Calculated properties

crystal; symmetry; case; method; remark; magnetization M [Bohr magnetons per atom]; observed
vanadium aluminum oxide V2AlO6; C2/m, no. 12; in the unit cell of V2InO6; r2SCAN; -; 0.1; -
calcium copper oxide CaCu3O4; Cmmm, no. 65; uniaxial strain ε = -0.5% along [010]; WC; -; 0.0; -
intermetallic Pt2Co3Ni2Al7; P2/m, no. 10; [010]–[100] shear strain: +4.5%; PBEsol; -; 0.1; -
Mn3AsCl2Br; Pm, no. 6; ε_biax = -1.5% in the (010) plane, all other strains zero; r2SCAN; -; 2.1; -
CaCu5-type YCo5; -; uniaxial strain ε = +1.5% along [11-20]; PBEsol; -; 1.2; unstrained YCo5 (P6/mmm): saturation moment per atom = 1.38 μB (average per Co atom)
ordered Hf0.5Zr0.5IrCoIn; P-4m2, no. 115; -; HSE06; -; 0.3; -
intermetallic Hf2Mn3Ir; R-3m, no. 166; up-up-down spin configuration; AM05; -; 0.2; -
MnFeCo3PtNi2; P2/m, no. 10; under biaxial strain of +2.4% in the (001) plane; r2SCAN; -; 1.7; -
K2NaUI6; Fm-3m; -; HSE06; -; 0.3; -
titanium vanadium tin sulfide TiVSn2S8; P2/m, no. 10; -; rev-vdW-DF2; -; 0.1; -
titanium manganese chromium oxide TiMnCrO6; P312, no. 149; [0001]–[1-100] shear strain: +1.2%; PBEsol; not the ground state; 0.6; -
intermetallic CoPt2Pd; P4/mmm, no. 123; -; r2SCAN; -; 0.8; -